Relaxed structures from a DFT study of interstitial O near the interface of SiO2 on the polar faces of Al0.25Ga0.75N

They can include metastable forms and reference structures, such as a clean host or a free molecule. Learned potentials proposed many of the starting structures, and made any amorphous part.

A periodic cell (Al20Ga59H6N75O74Si33, charge +1, net moment 1 μB), relaxed in r2SCAN:
267
Lattice="11.4786 0 0 -0.4415 11.4701 0 0.8757 -0.6175 24.9292" pbc="T T T"
N 2.279 8.848 0.433
N 8.485 7.172 0.483
N 4.612 11.067 0.573
N 9.393 4.157 0.671
N 6.228 4.897 0.737
N 3.281 5.718 0.718
N 0.148 6.447 0.699
N 5.41 7.938 0.679
N 1.864 0.405 0.837
N 1.022 3.393 0.839
N 10.744 9.569 0.832
N 7.773 10.337 0.824
N 10.363 1.132 0.909
N 7.213 1.907 0.851
N 4.119 2.697 0.942
Ga 10.28 7.715 1.226
Ga 4.081 9.303 1.21
Ga 6.782 0.09 1.345
Ga 3.728 0.849 1.302
Ga 11.142 4.7 1.335
Ga 8.021 5.405 1.25
Ga 1.906 7.034 1.265
Ga 7.211 8.522 1.294
Al 1.037 10.065 1.292
Al 0.582 1.655 1.445
Ga 9.002 2.393 1.393
Ga 2.772 3.976 1.426
Al 5.008 6.178 1.373
Al 9.473 10.858 1.429
Ga 5.897 3.172 1.491
N 8.022 5.454 3.236
N 1.961 7.022 3.25
N 10.263 7.729 3.205
N 7.148 8.492 3.244
N 4.093 9.234 3.211
N 1.089 9.991 3.199
N 6.761 0.096 3.292
N 3.711 0.861 3.273
N 0.616 1.65 3.308
N 8.962 2.412 3.336
N 11.158 4.697 3.279
N 4.995 6.226 3.272
N 9.432 10.802 3.301
N 5.897 3.212 3.402
N 2.795 4.005 3.356
Ga 1.936 0.337 3.875
Ga 10.312 1.133 3.92
Ga 4.11 2.662 3.938
Ga 1.018 3.442 3.94
Ga 9.379 4.216 3.918
Al 6.306 4.983 3.916
Al 3.251 5.757 3.905
Ga 0.152 6.489 3.868
Ga 8.501 7.229 3.883
Al 5.413 7.996 3.858
Al 2.371 8.768 3.88
Ga 10.768 9.508 3.86
Ga 7.647 10.28 3.907
Ga 4.56 11.028 3.91
Ga 7.198 1.882 3.959
N 1.924 0.35 5.82
N 6.31 4.982 5.813
N 3.219 5.769 5.809
N 0.176 6.462 5.844
N 8.509 7.254 5.838
N 5.401 8.036 5.773
N 2.392 8.75 5.808
N 10.762 9.523 5.81
N 10.305 1.126 5.855
N 7.178 1.85 5.896
N 4.102 2.661 5.877
N 0.983 3.456 5.872
N 9.429 4.225 5.867
N 7.607 10.318 5.864
N 4.585 11.017 5.877
Al 11.17 4.71 6.447
Al 1.916 6.995 6.421
Ga 10.289 7.747 6.446
Al 4.13 9.264 6.449
Ga 9.414 10.795 6.432
Al 6.752 0.099 6.474
Ga 3.689 0.854 6.468
Ga 0.601 1.636 6.461
Ga 8.965 2.41 6.451
Ga 5.884 3.197 6.486
Ga 2.771 3.971 6.451
Ga 8.064 5.473 6.51
Ga 4.998 6.257 6.501
Ga 7.163 8.514 6.488
Ga 1.046 10.04 6.451
N 11.171 4.684 8.334
N 1.919 6.978 8.329
N 6.748 0.12 8.371
N 3.663 0.902 8.422
N 0.634 1.596 8.406
N 8.961 2.397 8.374
N 5.852 3.236 8.446
N 2.802 3.934 8.39
N 10.26 7.772 8.395
N 4.167 9.24 8.368
N 1.054 10.105 8.429
N 9.417 10.787 8.369
N 8.019 5.451 8.467
N 5.048 6.255 8.501
N 7.123 8.487 8.458
Al 4.104 2.687 8.946
Ga 0.11 6.478 8.943
Ga 2.376 8.77 8.926
Al 1.948 0.396 9.02
Ga 10.297 1.117 8.965
Ga 7.192 1.918 9.025
Ga 1.023 3.41 9.025
Ga 9.404 4.18 9.01
Ga 3.262 5.698 9.039
Ga 10.741 9.543 9.031
Ga 7.64 10.292 8.99
Ga 4.549 11.057 9.019
Al 6.305 4.958 9.137
Ga 8.501 7.243 9.101
Al 5.413 8.015 9.154
N 4.068 2.733 10.787
N 10.29 1.135 10.873
N 9.426 4.114 10.925
N 0.146 6.505 10.871
N 2.347 8.718 10.893
N 7.674 10.295 10.909
N 1.976 0.415 10.977
N 7.239 1.922 10.986
N 0.987 3.332 10.97
N 3.189 5.74 11.031
N 8.526 7.237 11.05
N 10.773 9.58 11.027
N 4.527 11.038 10.992
N 6.3 4.933 11.111
N 5.341 8.079 11.149
Al 1.864 6.974 11.214
Ga 1.101 10.079 11.399
Ga 6.775 0.114 11.517
Ga 3.799 1 11.527
Al 0.541 1.572 11.545
Ga 11.191 4.686 11.511
Ga 9.407 10.849 11.518
Al 9.006 2.383 11.556
Ga 5.797 3.081 11.587
Ga 2.738 3.904 11.664
Ga 8.144 5.407 11.67
Ga 10.315 7.748 11.737
Ga 7.211 8.543 11.681
Al 3.966 9.359 11.688
Ga 4.959 6.222 11.819
O 5.001 1.921 13.044
O 11.734 1.03 13.177
H 2.783 3.789 13.187
H 10.536 7.877 13.248
O 2.993 9.748 13.185
O 6.93 -0.107 13.29
O 9.299 2.156 13.251
O 11.374 5.109 13.262
O 8.682 5.167 13.386
O 7.574 8.908 13.449
O 4.935 6.007 13.651
O 9.12 11.054 13.652
Si 10.307 1.108 13.932
Si 7.556 10.412 14.007
Si 10.08 5.192 14.2
Si 5.146 2.194 14.658
O 3.18 7.611 14.683
Si 3.174 9.22 14.725
O 6.278 3.389 14.752
Si 4.089 6.301 14.994
O 10.055 6.534 15.145
O 4.622 9.779 15.141
O 3.686 2.604 15.233
O 10.189 4 15.281
O 3.003 5.131 15.337
O 10.598 1.425 15.487
O 5.58 0.917 15.552
O 7.09 10.538 15.563
O 1.135 3.166 15.831
O 7.678 5.627 15.847
O 2.048 9.635 15.817
Si 2.678 3.658 15.926
Si 5.531 10.863 15.898
Si 7.038 4.108 16.005
Si 11.03 2.894 16.066
Si 8.913 6.668 16.261
O 4.989 6.592 16.358
O 8.705 8.284 16.524
O 11.042 9.641 16.51
O 8.075 3.045 16.633
O 5.869 4.28 17.126
Si 1.07 9.464 17.098
Si 9.624 9.406 17.269
O 2.978 3.701 17.512
O 5.2 10.586 17.467
O 8.87 10.826 17.508
O 10.5 2.93 17.618
Si 5.531 5.768 17.672
O 9.403 6.133 17.713
O 1.138 8.035 17.894
Si 8.913 2.934 18.017
O 1.469 10.646 18.172
O 6.861 6.288 18.484
O 8.498 1.555 18.749
Si 3.03 4.685 18.776
O 4.341 5.634 18.758
O 10.045 8.98 18.784
Si 8.765 -0.011 18.901
O 1.74 5.638 18.876
Si 8.362 5.746 18.895
O 4.367 1.242 18.987
O 8.453 4.128 19.022
Si 5.467 10.506 19.028
Si 1.328 7.154 19.258
O 7.005 10.643 19.368
O 5.383 0.601 19.627
Si 1.937 -0.438 19.75
O 4.812 9.255 19.795
O 2.075 1.178 20
O 3.119 3.63 20.008
O 9.786 -0.305 20.116
O 2.545 7.856 20.058
Si 3.399 2.083 20.237
O 11.513 6.981 20.237
Si 10.22 9.817 20.174
O 8.864 6.433 20.257
O 11.71 10.351 20.455
O 2.762 10.455 20.557
Si 3.468 9.003 20.708
Si 10.105 7.125 21.03
O 9.828 8.708 21.258
O 4.314 1.958 21.522
O 5.78 -0.257 22.069
O 3.681 8.611 22.256
O 10.076 6.465 22.536
Si 5.245 1.165 22.587
O 6.148 8.636 23.143
O 5.331 4.158 23.236
O 1.545 7.317 23.227
O 6.456 1.936 23.332
O 11.471 4.29 23.264
O 2.746 4.702 23.332
O 10.203 1.921 23.36
O 8.776 4.107 23.367
O 7.389 6.247 23.39
O 8.2 -0.568 23.522
O 1.544 0.879 23.46
O 4.686 6.592 23.532
Si 2.691 8.379 23.547
Ga 6.014 10.371 23.528
O 8.726 8.322 23.58
O 2.022 9.879 23.579
O 10.334 10.346 23.579
O 4.122 0.667 23.711
Ga 7.016 3.73 23.723
Ga 1.184 5.577 23.678
Si 8.947 6.736 23.674
Si 10.206 3.464 23.784
Si 4.196 5.067 23.85
Si 6.146 7.236 23.833
Ga 11.276 0.59 23.861
Si 2.711 -0.055 24.01
Si 8.862 9.858 23.977
H 1.929 2.772 24.743
H 11.566 9.043 24.739
H 8.053 1.261 24.755
H 5.075 2.131 24.858

A periodic cell (Al20Ga59H6N75O74Si33, charge +1, net moment 1 μB), relaxed in r2SCAN:
267
Lattice="11.4786 0 0 -0.4415 11.4701 0 0.8757 -0.6175 24.9292" pbc="T T T"
N 2.321 8.857 0.436
N 8.52 7.164 0.518
N 4.651 11.074 0.598
N 9.438 4.156 0.717
N 3.312 5.731 0.749
N 0.186 6.457 0.721
N 5.44 7.939 0.696
N 1.936 0.438 0.848
N 6.275 4.906 0.794
N 10.789 9.577 0.849
N 10.397 1.127 0.943
N 7.26 1.905 0.898
N 1.062 3.408 0.863
N 7.818 10.321 0.859
N 4.157 2.705 0.983
Ga 10.319 7.724 1.241
Ga 4.114 9.309 1.221
Ga 3.78 0.858 1.34
Ga 8.067 5.405 1.292
Ga 1.942 7.052 1.277
Ga 7.245 8.513 1.315
Al 1.087 10.089 1.278
Ga 6.828 0.086 1.361
Al 0.624 1.662 1.446
Ga 9.046 2.391 1.427
Ga 11.185 4.71 1.357
Al 5.042 6.183 1.399
Ga 5.939 3.17 1.518
Ga 2.809 3.985 1.45
Al 9.513 10.855 1.456
N 10.298 7.733 3.224
N 4.128 9.236 3.229
N 1.127 10 3.2
N 6.8 0.091 3.315
N 3.752 0.862 3.305
N 0.652 1.651 3.319
N 11.195 4.7 3.304
N 8.062 5.455 3.274
N 5.028 6.228 3.299
N 1.993 7.028 3.269
N 7.182 8.489 3.269
N 9.469 10.8 3.328
N 9.002 2.41 3.372
N 5.934 3.211 3.433
N 2.829 4.007 3.383
Ga 1.972 0.339 3.884
Ga 10.353 1.129 3.939
Ga 9.419 4.215 3.941
Al 6.341 4.983 3.934
Al 3.281 5.761 3.919
Ga 0.186 6.493 3.882
Ga 8.54 7.232 3.904
Al 5.445 7.998 3.875
Al 2.404 8.774 3.888
Ga 10.81 9.51 3.869
Ga 7.685 10.277 3.925
Ga 4.598 11.026 3.927
Ga 7.234 1.877 3.978
Ga 4.145 2.664 3.958
Ga 1.052 3.44 3.954
N 1.954 0.35 5.832
N 6.342 4.981 5.832
N 3.247 5.768 5.823
N 5.432 8.037 5.789
N 2.42 8.751 5.819
N 10.795 9.521 5.823
N 10.339 1.118 5.879
N 7.21 1.843 5.917
N 4.131 2.657 5.899
N 1.01 3.45 5.889
N 9.461 4.221 5.891
N 0.202 6.461 5.862
N 8.543 7.256 5.862
N 7.642 10.316 5.887
N 4.616 11.016 5.896
Al 1.942 6.995 6.425
Al 6.782 0.093 6.491
Ga 3.716 0.848 6.483
Ga 0.635 1.63 6.482
Ga 8.997 2.403 6.463
Ga 5.915 3.192 6.491
Ga 2.797 3.968 6.457
Al 11.202 4.706 6.461
Ga 8.098 5.471 6.519
Ga 5.026 6.257 6.504
Ga 10.323 7.752 6.465
Ga 7.192 8.514 6.502
Al 4.157 9.264 6.457
Ga 1.074 10.043 6.463
Ga 9.449 10.786 6.456
N 1.938 6.97 8.331
N 6.774 0.11 8.392
N 3.682 0.892 8.441
N 0.661 1.583 8.428
N 8.988 2.389 8.388
N 5.877 3.229 8.448
N 2.818 3.925 8.396
N 11.197 4.677 8.352
N 10.291 7.782 8.421
N 4.191 9.238 8.373
N 1.078 10.105 8.433
N 9.451 10.773 8.399
N 8.05 5.452 8.477
N 5.072 6.252 8.502
N 7.147 8.487 8.473
Al 4.126 2.68 8.94
Ga 0.134 6.472 8.947
Ga 2.392 8.769 8.921
Ga 10.323 1.108 8.982
Ga 7.217 1.912 9.03
Ga 1.045 3.393 9.042
Ga 9.429 4.171 9.02
Ga 3.284 5.691 9.027
Ga 7.671 10.288 9.014
Ga 4.569 11.05 9.032
Al 1.97 0.378 9.062
Al 6.329 4.953 9.124
Ga 8.529 7.248 9.105
Ga 10.796 9.546 9.086
Al 5.432 8.013 9.152
N 4.082 2.739 10.778
N 10.299 1.125 10.887
N 9.444 4.104 10.937
N 0.158 6.502 10.88
N 2.366 8.694 10.854
N 7.699 10.294 10.936
N 1.995 0.403 11.013
N 7.252 1.918 10.987
N 0.988 3.312 10.993
N 3.204 5.725 11.013
N 4.532 11.03 11.018
N 6.322 4.929 11.08
N 8.541 7.252 11.054
N 5.348 8.08 11.146
N 10.837 9.59 11.098
Al 1.886 6.965 11.191
Ga 6.788 0.114 11.531
Ga 3.808 1.012 11.532
Ga 11.206 4.681 11.524
Al 0.547 1.537 11.581
Al 9.015 2.369 11.572
Ga 5.814 3.086 11.575
Ga 2.753 3.901 11.646
Ga 8.147 5.415 11.645
Al 3.947 9.342 11.647
Ga 1.193 10.065 11.602
Ga 9.434 10.838 11.555
Ga 10.336 7.749 11.74
Ga 7.213 8.545 11.7
Ga 4.978 6.213 11.777
O 5.017 1.946 13.018
O 2.633 9.786 13.089
O 11.685 0.915 13.185
H 2.762 3.798 13.172
O 6.906 -0.072 13.303
O 9.299 2.123 13.262
O 11.371 5.139 13.267
H 10.504 7.867 13.268
O 8.676 5.221 13.358
O 7.49 8.909 13.473
O 5 5.943 13.586
O 9.046 11.028 13.78
Si 10.273 1.062 13.979
Si 7.455 10.403 14.067
Si 10.063 5.22 14.188
O 3.293 7.665 14.44
Si 5.145 2.248 14.63
Si 2.949 9.228 14.63
O 6.339 3.369 14.742
Si 4.146 6.341 14.892
O 4.308 10.012 14.943
O 3.682 2.721 15.133
O 10.115 3.989 15.219
O 2.992 5.244 15.245
O 10.044 6.545 15.152
O 10.618 1.452 15.507
O 5.532 0.995 15.554
O 6.837 10.455 15.578
O 1.119 3.264 15.667
O 1.778 9.365 15.733
Si 2.656 3.763 15.821
O 7.714 5.532 15.843
Si 5.291 10.899 15.869
Si 11.044 2.954 16.012
Si 7.067 4.029 16.042
O 5.07 6.632 16.229
Si 8.878 6.625 16.262
O 8.499 8.206 16.478
O 10.806 9.51 16.598
O 8.073 2.958 16.72
O 5.857 4.288 17.099
Si 0.856 9.214 17.073
Si 9.353 9.313 17.315
O 2.916 3.795 17.396
O 4.777 10.594 17.363
O 10.581 3.074 17.568
Si 5.567 5.815 17.576
O 8.555 10.703 17.593
O 9.421 6.137 17.711
O 0.972 7.776 17.846
Si 9.023 2.936 18.05
O 1.34 10.361 18.131
O 6.89 6.283 18.436
O 4.316 5.779 18.587
Si 3.148 4.664 18.714
O 8.89 1.549 18.844
O 9.704 8.796 18.813
Si 5.317 -0.436 18.914
Si 8.422 0.018 18.918
Si 8.38 5.739 18.894
O 8.494 4.125 19.027
O 6.842 -0.008 19.109
O 1.805 5.492 19.061
O 4.409 0.896 19.189
Si 1.317 7.018 19.268
O 1.756 1.11 19.517
Si 1.108 10.922 19.628
O 3.629 3.549 19.767
O 4.442 9.738 19.799
O 2.52 7.858 19.944
Si 9.798 9.721 20.149
O 11.098 10.662 20.125
Si 3.875 2.036 20.213
O 8.557 10.73 20.231
O 8.859 6.393 20.283
O 11.516 6.882 20.268
Si 3.225 9.115 20.675
O 2.118 10.311 20.713
O 2.376 1.491 20.768
Si 10.119 7.054 21.058
O 9.874 8.635 21.313
O 4.851 2.137 21.467
O 5.846 -0.222 22.14
O 3.616 8.639 22.179
O 10.097 6.417 22.57
Si 5.422 1.228 22.656
O 6.146 8.628 23.153
O 5.372 4.135 23.327
O 11.529 4.276 23.314
O 1.55 7.348 23.263
O 10.213 1.924 23.409
O 8.838 4.159 23.435
O 2.781 4.715 23.353
O 7.403 6.231 23.417
O 6.609 1.936 23.502
O 4.706 6.593 23.537
Si 2.714 8.409 23.533
O 4.129 0.818 23.644
O 1.551 0.912 23.552
O 8.75 8.29 23.62
O 2.096 9.927 23.629
O 10.376 10.326 23.609
Ga 6.064 10.359 23.552
O 7.809 10.879 23.573
Ga 1.222 5.593 23.695
Si 8.97 6.695 23.706
Si 10.254 3.468 23.829
Ga 7.078 3.756 23.787
Si 6.166 7.233 23.848
Ga 11.287 0.581 23.891
Si 4.229 5.069 23.88
Si 2.776 0.012 24.013
Si 8.908 9.827 24.012
H 8.081 1.278 24.801
H 1.964 2.787 24.767
H 11.596 9.052 24.757
H 5.109 2.143 24.9

A periodic cell (Al20Ga59H6N75O74Si33, charge +2), relaxed in r2SCAN:
267
Lattice="11.4786 0 0 -0.4415 11.4701 0 0.8757 -0.6175 24.9292" pbc="T T T"
N 2.294 8.827 0.443
N 8.497 7.167 0.481
N 4.618 11.06 0.576
N 9.407 4.146 0.69
N 6.245 4.888 0.75
N 3.296 5.705 0.733
N 0.161 6.433 0.713
N 5.422 7.926 0.687
N 1.889 0.406 0.844
N 10.759 9.557 0.84
N 7.781 10.316 0.834
N 10.377 1.121 0.927
N 7.228 1.894 0.864
N 4.135 2.683 0.946
N 1.038 3.384 0.851
Ga 10.295 7.704 1.225
Ga 4.094 9.293 1.208
Ga 6.792 0.074 1.342
Ga 3.745 0.838 1.312
Ga 11.158 4.687 1.343
Ga 8.038 5.4 1.253
Ga 1.92 7.022 1.272
Ga 7.222 8.505 1.299
Al 1.056 10.059 1.281
Al 0.599 1.644 1.448
Ga 9.018 2.381 1.403
Ga 2.789 3.962 1.432
Al 5.022 6.169 1.38
Al 9.485 10.844 1.426
Ga 5.913 3.16 1.494
N 8.043 5.443 3.248
N 10.28 7.716 3.213
N 4.112 9.222 3.219
N 1.108 9.981 3.201
N 6.778 0.081 3.3
N 3.73 0.849 3.286
N 0.633 1.636 3.319
N 11.177 4.683 3.293
N 5.014 6.212 3.283
N 1.978 7.008 3.262
N 7.167 8.477 3.256
N 9.449 10.788 3.307
N 8.981 2.397 3.354
N 5.916 3.198 3.41
N 2.815 3.989 3.367
Ga 1.956 0.321 3.879
Ga 10.333 1.114 3.926
Ga 4.13 2.646 3.946
Ga 1.039 3.426 3.948
Ga 9.4 4.202 3.925
Al 6.326 4.969 3.921
Al 3.27 5.743 3.91
Ga 0.172 6.477 3.872
Ga 8.523 7.216 3.89
Al 5.43 7.983 3.864
Al 2.39 8.756 3.881
Ga 10.79 9.495 3.858
Ga 7.668 10.265 3.911
Ga 4.579 11.012 3.916
Ga 7.216 1.864 3.965
N 1.945 0.34 5.829
N 6.333 4.968 5.823
N 3.241 5.754 5.818
N 5.423 8.024 5.783
N 2.411 8.739 5.815
N 10.784 9.512 5.814
N 10.328 1.109 5.869
N 7.199 1.835 5.908
N 4.124 2.646 5.89
N 1.004 3.441 5.885
N 9.45 4.21 5.881
N 0.193 6.452 5.855
N 8.533 7.242 5.853
N 7.632 10.305 5.878
N 4.605 11.007 5.888
Al 1.937 6.983 6.422
Ga 9.439 10.777 6.448
Al 6.771 0.083 6.484
Ga 3.709 0.84 6.482
Ga 0.626 1.621 6.477
Ga 8.987 2.394 6.459
Ga 5.905 3.183 6.492
Ga 2.794 3.957 6.457
Al 11.194 4.698 6.453
Ga 8.085 5.459 6.516
Ga 5.019 6.245 6.504
Ga 10.313 7.741 6.456
Ga 7.182 8.501 6.495
Al 4.149 9.254 6.454
Ga 1.066 10.03 6.457
N 11.195 4.672 8.347
N 1.94 6.961 8.332
N 6.773 0.104 8.387
N 3.684 0.886 8.441
N 0.661 1.578 8.425
N 8.987 2.381 8.386
N 2.823 3.918 8.4
N 10.289 7.775 8.416
N 4.191 9.23 8.373
N 1.078 10.096 8.43
N 9.453 10.768 8.392
N 5.875 3.222 8.454
N 8.044 5.441 8.476
N 5.072 6.243 8.507
N 7.146 8.477 8.47
Ga 0.137 6.464 8.944
Ga 2.394 8.761 8.925
Ga 10.326 1.1 8.987
Ga 7.216 1.905 9.035
Al 4.128 2.67 8.956
Ga 1.048 3.39 9.038
Ga 9.43 4.164 9.021
Ga 3.286 5.684 9.038
Ga 7.675 10.28 9.006
Ga 4.569 11.041 9.035
Al 1.972 0.37 9.06
Al 6.326 4.945 9.145
Ga 8.531 7.234 9.102
Ga 10.798 9.539 9.084
Al 5.431 8.004 9.159
N 4.09 2.731 10.8
N 10.313 1.122 10.893
N 9.45 4.102 10.936
N 0.159 6.502 10.879
N 2.375 8.692 10.862
N 7.711 10.289 10.922
N 2.005 0.398 11.012
N 7.261 1.915 10.991
N 1 3.32 10.987
N 3.21 5.723 11.029
N 4.544 11.026 11.023
N 6.321 4.926 11.117
N 8.548 7.238 11.051
N 10.844 9.587 11.098
Al 1.889 6.963 11.202
N 5.357 8.076 11.158
Ga 6.798 0.107 11.525
Ga 3.816 1.002 11.549
Ga 11.21 4.68 11.529
Al 0.567 1.549 11.575
Al 9.025 2.368 11.58
Ga 5.821 3.074 11.611
Ga 1.204 10.062 11.599
Ga 9.442 10.837 11.57
Ga 2.76 3.9 11.663
Ga 8.154 5.405 11.673
Ga 10.337 7.746 11.734
Ga 7.224 8.54 11.687
Al 3.958 9.342 11.666
Ga 4.974 6.217 11.824
O 5.043 1.928 13.054
O 2.686 9.774 13.103
O 11.745 0.998 13.202
H 2.767 3.793 13.193
O 6.982 -0.078 13.292
O 9.328 2.15 13.269
O 11.386 5.137 13.27
H 10.499 7.868 13.267
O 8.702 5.191 13.382
O 7.601 8.909 13.439
O 4.942 6.027 13.647
O 9.136 11.049 13.71
Si 10.326 1.108 13.977
Si 7.564 10.404 14.025
Si 10.092 5.216 14.214
O 3.169 7.659 14.589
Si 5.181 2.209 14.678
Si 3.017 9.262 14.664
O 6.343 3.37 14.778
O 4.473 9.927 14.85
Si 4.083 6.354 14.977
O 10.067 6.564 15.148
O 3.713 2.659 15.193
O 10.187 4.016 15.275
O 3.002 5.181 15.324
O 10.623 1.461 15.521
O 6.995 10.459 15.544
O 5.577 0.921 15.576
O 1.157 3.213 15.803
O 7.711 5.631 15.84
O 1.946 9.623 15.814
Si 5.428 10.82 15.807
Si 2.703 3.697 15.915
Si 7.067 4.116 16.043
Si 11.06 2.942 16.083
O 4.985 6.665 16.328
Si 8.914 6.7 16.27
O 8.678 8.311 16.504
O 10.954 9.742 16.595
O 8.093 3.074 16.725
O 5.858 4.341 17.102
Si 0.995 9.503 17.141
Si 9.525 9.443 17.325
O 5.005 10.332 17.292
O 3.027 3.713 17.489
O 10.556 3.037 17.63
Si 5.523 5.829 17.648
O 8.673 10.801 17.602
O 9.409 6.191 17.725
O 1.063 8.06 17.906
Si 8.982 3.001 18.087
O 1.472 10.655 18.199
O 6.86 6.337 18.459
Si 3.034 4.714 18.744
O 1.704 5.617 18.738
O 4.321 5.699 18.716
O 9.945 8.974 18.823
O 4.5 1.605 18.886
O 8.702 1.626 18.867
Si 8.36 5.82 18.911
Si 5.107 10.574 18.87
Si 8.525 0.04 18.952
O 8.498 4.207 19.071
O 6.975 -0.304 19.188
Si 1.283 7.101 19.213
O 4.399 0.249 19.296
Si 1.815 -0.35 19.766
O 4.585 9.333 19.76
O 2.139 1.226 20.022
O 3.13 3.707 20.009
O 2.511 7.714 20.062
Si 3.462 2.149 20.156
O 11.484 6.869 20.193
Si 10.052 9.872 20.185
O 11.348 10.817 20.249
O 8.819 6.556 20.267
O 8.809 10.888 20.255
Si 3.3 8.958 20.71
O 2.325 10.244 20.732
Si 10.13 7.137 21.029
O 10.035 8.73 21.31
O 4.383 1.991 21.458
O 5.8 -0.232 22.048
O 3.65 8.571 22.247
O 10.077 6.447 22.527
Si 5.242 1.188 22.551
O 6.129 8.634 23.16
O 6.454 1.942 23.334
O 5.342 4.141 23.253
O 11.485 4.268 23.283
O 1.525 7.31 23.261
O 10.191 1.905 23.39
O 8.794 4.11 23.384
O 2.753 4.685 23.355
O 7.392 6.236 23.396
O 8.196 -0.574 23.549
O 1.545 0.872 23.485
O 4.698 6.571 23.54
Ga 6.007 10.377 23.51
O 8.72 8.314 23.561
Si 2.688 8.362 23.555
O 2.034 9.864 23.629
O 10.336 10.336 23.615
O 4.12 0.679 23.674
Ga 7.037 3.739 23.727
Ga 1.191 5.562 23.682
Si 8.954 6.727 23.664
Si 10.217 3.451 23.798
Si 6.152 7.229 23.838
Ga 11.28 0.58 23.867
Si 4.202 5.053 23.865
Si 2.724 -0.057 24.01
Si 8.86 9.844 23.986
H 11.579 9.027 24.747
H 8.079 1.249 24.767
H 1.943 2.763 24.754
H 5.089 2.109 24.861
